compound	case	functional	shift of the vacuum level by the adsorbate (relative to the adsorbate-free surface) [eV]
(101) surface of α-cristobalite SiO<sub>2</sub> with a single-silanol density of 4.9 nm⁻²	intact adsorbed MeNH2, adsorption density 0.61 nm⁻²	r2SCAN on r2SCAN+rVV10 geometries	-0.41